Relaxed structures from a DFT study of the reaction Si3H8(g) + H* → SiH3* + Si2H6(g) (exchange with a surface group; the two bonds swap partners) at a surface Sn atom next to Ge on H-covered Ge(001)-2×1

They can include metastable forms and reference structures, such as a clean host or a free molecule. Learned potentials proposed many of the starting structures, and made any amorphous part.

A slab (Ge111H56Si3Sn), relaxed in r2SCAN+rVV10 with the first 64 atoms held:
171
Lattice="16.001 0 0 0 16.001 0 0 0 27.5" pbc="T T F"
H 2 0.829 6
H 6 0.829 6
H 10.001 0.829 6
H 14.001 0.829 6
H 2 3.171 6
H 6 3.171 6
H 10.001 3.171 6
H 14.001 3.171 6
H 2 4.829 6
H 6 4.829 6
H 10.001 4.829 6
H 14.001 4.829 6
H 2 7.171 6
H 6 7.171 6
H 10.001 7.171 6
H 14.001 7.171 6
H 2 8.83 6
H 6 8.83 6
H 10.001 8.83 6
H 14.001 8.83 6
H 2 11.172 6
H 6 11.172 6
H 10.001 11.172 6
H 14.001 11.172 6
H 2 12.83 6
H 6 12.83 6
H 10.001 12.83 6
H 14.001 12.83 6
H 2 15.172 6
H 6 15.172 6
H 10.001 15.172 6
H 14.001 15.172 6
Ge 2 2 7
Ge 6 2 7
Ge 10.001 2 7
Ge 14.001 2 7
Ge 2 6 7
Ge 6 6 7
Ge 10.001 6 7
Ge 14.001 6 7
Ge 2 10.001 7
Ge 6 10.001 7
Ge 10.001 10.001 7
Ge 14.001 10.001 7
Ge 2 14.001 7
Ge 6 14.001 7
Ge 10.001 14.001 7
Ge 14.001 14.001 7
Ge 0 2 8.414
Ge 4 2 8.414
Ge 8.001 2 8.414
Ge 12.001 2 8.414
Ge 0 6 8.414
Ge 4 6 8.414
Ge 8.001 6 8.414
Ge 12.001 6 8.414
Ge 0 10.001 8.414
Ge 4 10.001 8.414
Ge 8.001 10.001 8.414
Ge 12.001 10.001 8.414
Ge 0 14.001 8.414
Ge 4 14.001 8.414
Ge 8.001 14.001 8.414
Ge 12.001 14.001 8.414
Ge 4.032 0 9.821
Ge 7.968 0 9.822
Ge 12.035 -0.001 9.817
Ge 15.972 -0.001 9.82
Ge 4.029 3.998 9.82
Ge 7.973 4.001 9.827
Ge 12.03 4.001 9.824
Ge 15.971 3.999 9.82
Ge 4.034 8 9.826
Ge 7.968 8 9.826
Ge 12.026 8.001 9.827
Ge 15.968 8.001 9.821
Ge 4.029 12.003 9.819
Ge 7.973 12 9.825
Ge 12.032 12.001 9.822
Ge 15.972 12.002 9.82
Ge 2.001 0 11.148
Ge 2 4 11.15
Ge 1.999 8.002 11.147
Ge 2 12.002 11.149
Ge 10.005 15.998 11.139
Ge 10.003 4.01 11.162
Ge 9.994 8 11.161
Ge 10.005 11.994 11.157
Ge 5.998 0.002 11.321
Ge 5.996 3.994 11.315
Ge 14.003 3.998 11.313
Ge 6.003 7.998 11.331
Ge 13.999 8.004 11.318
Ge 5.995 12.008 11.312
Ge 14.004 12.004 11.314
Ge 14.003 15.998 11.313
Ge 2.002 1.999 12.512
Ge 10.006 1.994 12.503
Ge 1.998 6.002 12.51
Ge 9.994 6.009 12.542
Ge 1.999 10.001 12.512
Ge 9.999 9.995 12.533
Ge 2.002 14.002 12.512
Ge 10.003 14.004 12.508
Ge 5.997 2 12.787
Ge 14.003 1.994 12.77
Ge 5.988 5.984 12.784
Ge 14.003 5.999 12.769
Ge 5.988 10.015 12.774
Ge 14.005 10.008 12.776
Ge 5.999 14.004 12.783
Ge 14.003 14.001 12.777
Ge 0.112 1.995 14.062
Ge 3.878 1.999 14.081
Ge 8.125 1.972 14.061
Ge 11.892 1.992 14.059
Ge 8.091 5.934 14.088
Ge 0.111 6.006 14.063
Ge 3.875 6 14.076
Ge 11.902 6.005 14.075
Ge 0.117 10.003 14.07
Ge 3.878 10.003 14.073
Ge 11.898 10.003 14.078
Ge 8.093 10.07 14.065
Ge 0.118 14.002 14.068
Ge 3.881 14.003 14.074
Ge 8.121 14.023 14.067
Ge 11.886 14.003 14.066
Ge 0.747 0 15.332
Ge 3.243 -0.001 15.34
Ge 8.763 -0.001 15.336
Ge 11.257 0 15.332
Ge 8.788 3.947 15.31
Ge 0.725 4 15.318
Ge 3.213 4.001 15.322
Ge 11.276 3.993 15.322
Ge 0.75 8.001 15.33
Ge 3.248 8.002 15.336
Ge 0.75 12.003 15.331
Ge 3.245 12.003 15.334
Ge 8.755 12.041 15.329
Ge 11.251 12.008 15.332
Ge 11.394 8.003 15.393
Sn 8.73 8.012 15.536
H 5.99 2.337 16.582
H 6.089 5.75 16.647
H 0.204 0 16.771
H 8.222 0 16.776
H 11.798 0.003 16.772
H 8.288 3.935 16.766
H 0.199 4 16.764
H 3.705 4.011 16.782
H 11.791 3.984 16.771
H 0.212 7.998 16.771
H 3.784 8 16.778
H 12.079 8.004 16.769
H 0.211 12.004 16.773
H 3.78 12.002 16.777
H 8.217 12.015 16.771
H 11.782 12.017 16.776
H 3.776 15.999 16.783
H 8.097 8.067 17.134
Si 6.012 2.848 17.98
Si 6.075 5.199 18.033
H 9.193 5.769 18.49
H 4.801 2.347 18.682
H 7.21 2.283 18.656
H 4.841 5.705 18.697
Si 7.93 5.951 19.252
H 7.799 7.384 19.62
H 8.024 5.15 20.503

A slab (Ge111H56Si3Sn), relaxed in r2SCAN+rVV10 with the first 64 atoms held:
171
Lattice="16.001 0 0 0 16.001 0 0 0 27.5" pbc="T T F"
H 2 0.829 6
H 6 0.829 6
H 10.001 0.829 6
H 14.001 0.829 6
H 2 3.171 6
H 6 3.171 6
H 10.001 3.171 6
H 14.001 3.171 6
H 2 4.829 6
H 6 4.829 6
H 10.001 4.829 6
H 14.001 4.829 6
H 2 7.171 6
H 6 7.171 6
H 10.001 7.171 6
H 14.001 7.171 6
H 2 8.83 6
H 6 8.83 6
H 10.001 8.83 6
H 14.001 8.83 6
H 2 11.172 6
H 6 11.172 6
H 10.001 11.172 6
H 14.001 11.172 6
H 2 12.83 6
H 6 12.83 6
H 10.001 12.83 6
H 14.001 12.83 6
H 2 15.172 6
H 6 15.172 6
H 10.001 15.172 6
H 14.001 15.172 6
Ge 2 2 7
Ge 6 2 7
Ge 10.001 2 7
Ge 14.001 2 7
Ge 2 6 7
Ge 6 6 7
Ge 10.001 6 7
Ge 14.001 6 7
Ge 2 10.001 7
Ge 6 10.001 7
Ge 10.001 10.001 7
Ge 14.001 10.001 7
Ge 2 14.001 7
Ge 6 14.001 7
Ge 10.001 14.001 7
Ge 14.001 14.001 7
Ge 0 2 8.414
Ge 4 2 8.414
Ge 8.001 2 8.414
Ge 12.001 2 8.414
Ge 0 6 8.414
Ge 4 6 8.414
Ge 8.001 6 8.414
Ge 12.001 6 8.414
Ge 0 10.001 8.414
Ge 4 10.001 8.414
Ge 8.001 10.001 8.414
Ge 12.001 10.001 8.414
Ge 0 14.001 8.414
Ge 4 14.001 8.414
Ge 8.001 14.001 8.414
Ge 12.001 14.001 8.414
Ge 4.031 0 9.82
Ge 7.97 0 9.82
Ge 12.034 0 9.819
Ge 15.968 0 9.819
Ge 4.029 3.998 9.819
Ge 7.973 4.002 9.825
Ge 12.03 4 9.823
Ge 15.972 3.999 9.819
Ge 4.034 8 9.827
Ge 7.968 8.001 9.826
Ge 12.027 8 9.829
Ge 15.97 8.001 9.824
Ge 4.029 12.002 9.819
Ge 7.973 12 9.825
Ge 12.03 12 9.823
Ge 15.972 12.002 9.819
Ge 1.998 0 11.143
Ge 10.004 0 11.142
Ge 2 4 11.148
Ge 2 12 11.148
Ge 10.003 4.009 11.16
Ge 2.001 8.001 11.153
Ge 9.994 8 11.164
Ge 10.003 11.992 11.159
Ge 6 0 11.316
Ge 14.002 0 11.316
Ge 5.996 3.995 11.314
Ge 14.004 3.996 11.312
Ge 6.003 8.001 11.331
Ge 14 8 11.322
Ge 5.996 12.005 11.314
Ge 14.004 12.005 11.312
Ge 1.998 1.998 12.506
Ge 10.004 1.997 12.508
Ge 2.001 5.998 12.515
Ge 9.995 6.006 12.54
Ge 2.002 10.003 12.515
Ge 9.995 9.995 12.539
Ge 1.997 14.003 12.506
Ge 10.004 14.003 12.507
Ge 6.001 1.997 12.779
Ge 14.002 1.999 12.777
Ge 5.989 5.987 12.782
Ge 14.005 5.99 12.774
Ge 5.989 10.014 12.782
Ge 14.005 10.011 12.773
Ge 6.001 14.004 12.779
Ge 14.002 14.002 12.777
Ge 0.117 1.998 14.068
Ge 3.88 1.995 14.062
Ge 8.121 1.979 14.065
Ge 11.886 1.997 14.067
Ge 8.091 5.93 14.081
Ge 0.115 5.996 14.069
Ge 3.879 5.993 14.082
Ge 11.901 5.995 14.076
Ge 0.116 10.005 14.069
Ge 3.879 10.007 14.083
Ge 11.901 10.006 14.076
Ge 8.091 10.071 14.081
Ge 0.117 14.003 14.067
Ge 3.88 14.005 14.062
Ge 8.121 14.023 14.064
Ge 11.886 14.004 14.067
Ge 0.752 0 15.33
Ge 3.247 0 15.328
Ge 8.759 0 15.333
Ge 11.254 -0.001 15.332
Ge 0.749 3.996 15.331
Ge 3.243 3.986 15.33
Ge 8.757 3.954 15.335
Ge 11.253 3.992 15.333
Ge 0.741 8 15.327
Ge 3.236 8 15.328
Ge 0.748 12.005 15.331
Ge 3.243 12.015 15.33
Ge 8.757 12.047 15.334
Ge 11.253 12.008 15.333
Ge 11.407 8.001 15.382
Sn 8.747 8.001 15.528
H 0.215 -0.001 16.771
H 3.786 0 16.769
H 11.792 0 16.773
H 0.213 3.994 16.773
H 3.778 3.956 16.771
H 8.221 3.962 16.777
H 11.786 3.985 16.777
H 5.934 6.127 16.828
H 0.21 8 16.771
H 3.753 8 16.777
H 12.085 8 16.762
H 5.927 9.882 16.818
H 0.213 12.006 16.773
H 3.777 12.049 16.771
H 8.221 12.038 16.776
H 11.786 12.017 16.776
H 8.218 15.999 16.772
H 8.171 8.001 17.149
Si 5.631 6.069 18.285
Si 5.62 9.948 18.274
H 4.151 10.087 18.439
H 4.163 5.919 18.453
H 6.275 11.159 18.835
H 6.296 4.867 18.853
Si 6.317 8.014 19.393
H 7.789 8.018 19.597
H 5.68 8.016 20.741

A slab (Ge111H56Si3Sn), relaxed in r2SCAN+rVV10 with the first 64 atoms held:
171
Lattice="16.001 0 0 0 16.001 0 0 0 27.5" pbc="T T F"
H 2 0.829 6
H 6 0.829 6
H 10.001 0.829 6
H 14.001 0.829 6
H 2 3.171 6
H 6 3.171 6
H 10.001 3.171 6
H 14.001 3.171 6
H 2 4.829 6
H 6 4.829 6
H 10.001 4.829 6
H 14.001 4.829 6
H 2 7.171 6
H 6 7.171 6
H 10.001 7.171 6
H 14.001 7.171 6
H 2 8.83 6
H 6 8.83 6
H 10.001 8.83 6
H 14.001 8.83 6
H 2 11.172 6
H 6 11.172 6
H 10.001 11.172 6
H 14.001 11.172 6
H 2 12.83 6
H 6 12.83 6
H 10.001 12.83 6
H 14.001 12.83 6
H 2 15.172 6
H 6 15.172 6
H 10.001 15.172 6
H 14.001 15.172 6
Ge 2 2 7
Ge 6 2 7
Ge 10.001 2 7
Ge 14.001 2 7
Ge 2 6 7
Ge 6 6 7
Ge 10.001 6 7
Ge 14.001 6 7
Ge 2 10.001 7
Ge 6 10.001 7
Ge 10.001 10.001 7
Ge 14.001 10.001 7
Ge 2 14.001 7
Ge 6 14.001 7
Ge 10.001 14.001 7
Ge 14.001 14.001 7
Ge 0 2 8.414
Ge 4 2 8.414
Ge 8.001 2 8.414
Ge 12.001 2 8.414
Ge 0 6 8.414
Ge 4 6 8.414
Ge 8.001 6 8.414
Ge 12.001 6 8.414
Ge 0 10.001 8.414
Ge 4 10.001 8.414
Ge 8.001 10.001 8.414
Ge 12.001 10.001 8.414
Ge 0 14.001 8.414
Ge 4 14.001 8.414
Ge 8.001 14.001 8.414
Ge 12.001 14.001 8.414
Ge 4.032 -0.001 9.822
Ge 7.969 -0.001 9.822
Ge 12.036 0 9.819
Ge 15.972 0 9.821
Ge 4.029 3.998 9.82
Ge 7.972 4.002 9.825
Ge 12.03 4.001 9.824
Ge 15.972 4 9.819
Ge 4.032 8 9.825
Ge 7.965 7.999 9.822
Ge 12.026 8 9.827
Ge 15.969 8 9.821
Ge 4.03 12.003 9.82
Ge 7.974 12.001 9.827
Ge 12.03 12 9.824
Ge 15.972 12.003 9.82
Ge 10.004 -0.001 11.141
Ge 2 3.999 11.149
Ge 1.998 8.001 11.149
Ge 2.001 -0.001 11.15
Ge 10.002 4.012 11.159
Ge 9.99 7.995 11.155
Ge 2 12.002 11.15
Ge 10.004 11.995 11.163
Ge 5.999 -0.001 11.32
Ge 14.005 0 11.317
Ge 5.996 3.994 11.313
Ge 14.004 3.998 11.313
Ge 6.001 8 11.327
Ge 14.002 7.997 11.318
Ge 5.998 12.009 11.315
Ge 14.004 12.005 11.314
Ge 2.001 1.999 12.513
Ge 10 1.999 12.501
Ge 1.997 6 12.511
Ge 9.994 6.009 12.541
Ge 1.996 10.001 12.512
Ge 9.986 9.986 12.526
Ge 2.001 14.001 12.515
Ge 10.009 14.008 12.515
Ge 5.999 1.997 12.781
Ge 14.006 2.001 12.775
Ge 5.99 5.987 12.777
Ge 14.003 5.993 12.777
Ge 5.987 10.014 12.775
Ge 14.01 10.004 12.767
Ge 6.003 14.004 12.787
Ge 14.007 14.003 12.78
Ge 11.897 9.985 14.048
Ge 0.118 1.999 14.072
Ge 3.882 1.999 14.074
Ge 8.122 1.978 14.062
Ge 11.886 2.002 14.052
Ge 8.09 5.936 14.081
Ge 0.117 5.999 14.07
Ge 3.877 5.997 14.07
Ge 11.897 6 14.083
Ge 0.116 10.002 14.073
Ge 3.877 10.003 14.072
Ge 8.088 10.063 14.074
Ge 0.118 14.002 14.075
Ge 3.883 14.001 14.075
Ge 8.127 14.026 14.074
Ge 11.895 14.011 14.077
Ge 0.749 0 15.337
Ge 3.246 0 15.336
Ge 8.765 0.007 15.341
Ge 11.26 0.018 15.332
Ge 0.75 4 15.333
Ge 3.245 3.999 15.334
Ge 8.756 3.955 15.329
Ge 11.252 3.991 15.329
Ge 0.75 7.999 15.33
Ge 3.247 7.999 15.33
Ge 0.748 12.002 15.337
Ge 3.244 12.001 15.335
Ge 8.76 12.038 15.327
Ge 11.254 11.986 15.289
Ge 11.394 8.005 15.392
Sn 8.73 8.003 15.547
H 11.813 11.93 16.722
H 0.211 -0.001 16.779
H 3.783 0.002 16.778
H 8.223 0.011 16.78
H 11.814 0.069 16.767
H 0.213 3.999 16.774
H 3.782 4.003 16.775
H 8.22 3.96 16.771
H 11.787 3.975 16.772
H 0.215 7.998 16.773
H 3.783 7.999 16.772
H 12.085 8.024 16.766
H 0.215 12.001 16.779
H 3.782 11.999 16.777
H 8.24 12.02 16.776
H 13.62 13.945 16.963
H 8.114 8.006 17.153
H 10.256 14.046 17.622
H 10.372 10.475 18.373
Si 13.325 13.528 18.36
H 13.851 12.151 18.552
Si 11.017 13.575 18.813
H 14.054 14.439 19.281
Si 10.197 11.478 19.456
H 8.752 11.565 19.79
H 10.748 14.543 19.915
H 10.932 11.004 20.658

A slab (Ge111H50SiSn), relaxed in r2SCAN+rVV10 with the first 64 atoms held:
163
Lattice="16.001 0 0 0 16.001 0 0 0 27.5" pbc="T T F"
H 2 0.829 6
H 6 0.829 6
H 10.001 0.829 6
H 14.001 0.829 6
H 2 3.171 6
H 6 3.171 6
H 10.001 3.171 6
H 14.001 3.171 6
H 2 4.829 6
H 6 4.829 6
H 10.001 4.829 6
H 14.001 4.829 6
H 2 7.171 6
H 6 7.171 6
H 10.001 7.171 6
H 14.001 7.171 6
H 2 8.83 6
H 6 8.83 6
H 10.001 8.83 6
H 14.001 8.83 6
H 2 11.172 6
H 6 11.172 6
H 10.001 11.172 6
H 14.001 11.172 6
H 2 12.83 6
H 6 12.83 6
H 10.001 12.83 6
H 14.001 12.83 6
H 2 15.172 6
H 6 15.172 6
H 10.001 15.172 6
H 14.001 15.172 6
Ge 2 2 7
Ge 6 2 7
Ge 10.001 2 7
Ge 14.001 2 7
Ge 2 6 7
Ge 6 6 7
Ge 10.001 6 7
Ge 14.001 6 7
Ge 2 10.001 7
Ge 6 10.001 7
Ge 10.001 10.001 7
Ge 14.001 10.001 7
Ge 2 14.001 7
Ge 6 14.001 7
Ge 10.001 14.001 7
Ge 14.001 14.001 7
Ge 0 2 8.414
Ge 4 2 8.414
Ge 8.001 2 8.414
Ge 12.001 2 8.414
Ge 0 6 8.414
Ge 4 6 8.414
Ge 8.001 6 8.414
Ge 12.001 6 8.414
Ge 0 10.001 8.414
Ge 4 10.001 8.414
Ge 8.001 10.001 8.414
Ge 12.001 10.001 8.414
Ge 0 14.001 8.414
Ge 4 14.001 8.414
Ge 8.001 14.001 8.414
Ge 12.001 14.001 8.414
Ge 4.031 0 9.821
Ge 7.969 0 9.821
Ge 12.035 0 9.819
Ge 15.97 0 9.822
Ge 4.029 3.998 9.819
Ge 7.973 4.002 9.825
Ge 12.03 4.001 9.823
Ge 15.971 3.999 9.82
Ge 4.033 8 9.825
Ge 7.969 8.001 9.825
Ge 12.027 8 9.828
Ge 15.968 8.001 9.823
Ge 4.029 12.002 9.819
Ge 7.973 12 9.825
Ge 12.031 12 9.823
Ge 15.971 12.002 9.82
Ge 2 -0.001 11.148
Ge 10.004 0 11.142
Ge 2 3.999 11.148
Ge 1.999 8.001 11.148
Ge 2 12.001 11.148
Ge 10.003 4.01 11.16
Ge 9.995 8 11.161
Ge 10.004 11.993 11.158
Ge 5.998 0 11.317
Ge 14.002 0 11.319
Ge 5.996 3.995 11.312
Ge 14.003 3.997 11.314
Ge 6.002 8.001 11.326
Ge 13.999 8 11.322
Ge 5.996 12.007 11.312
Ge 14.003 12.004 11.315
Ge 2 1.999 12.511
Ge 10.004 1.998 12.507
Ge 1.998 6 12.51
Ge 9.996 6.008 12.538
Ge 1.998 10.001 12.511
Ge 9.998 9.994 12.535
Ge 2 14.001 12.512
Ge 10.004 14.004 12.507
Ge 5.999 1.998 12.779
Ge 14.002 1.999 12.779
Ge 5.99 5.988 12.776
Ge 14.002 5.992 12.776
Ge 5.99 10.014 12.775
Ge 14.003 10.008 12.777
Ge 5.999 14.004 12.779
Ge 14.002 14.001 12.78
Ge 0.118 2 14.07
Ge 3.882 1.999 14.071
Ge 8.12 1.98 14.062
Ge 11.884 1.997 14.068
Ge 8.092 5.943 14.076
Ge 0.116 5.998 14.069
Ge 3.879 5.998 14.071
Ge 11.896 5.997 14.08
Ge 0.116 10.003 14.069
Ge 3.879 10.003 14.071
Ge 11.896 10.003 14.079
Ge 8.094 10.059 14.07
Ge 0.118 14.001 14.071
Ge 3.883 14.001 14.071
Ge 8.12 14.022 14.062
Ge 11.885 14.003 14.068
Ge 0.752 0 15.332
Ge 3.247 -0.001 15.332
Ge 8.757 0 15.331
Ge 11.251 0 15.332
Ge 0.751 3.999 15.331
Ge 3.246 3.998 15.332
Ge 8.751 3.96 15.327
Ge 11.248 3.993 15.333
Ge 0.749 8 15.327
Ge 3.245 8 15.328
Ge 0.751 12.001 15.333
Ge 3.246 12.002 15.333
Ge 8.751 12.041 15.324
Ge 11.247 12.007 15.333
Ge 11.385 8 15.387
Sn 8.717 8.003 15.567
H 0.216 0 16.774
H 3.782 0 16.775
H 8.215 0 16.77
H 11.788 0.001 16.774
H 0.214 3.998 16.773
H 3.783 4 16.774
H 8.213 3.966 16.769
H 11.778 3.986 16.778
H 0.216 7.999 16.771
H 3.775 8.001 16.773
H 12.071 8.001 16.764
H 0.214 12 16.775
H 3.784 12 16.775
H 8.213 12.031 16.766
H 11.776 12.015 16.779
H 6.307 8.162 17.923
Si 7.786 8.044 17.965
H 8.156 6.797 18.681
H 8.345 9.208 18.696
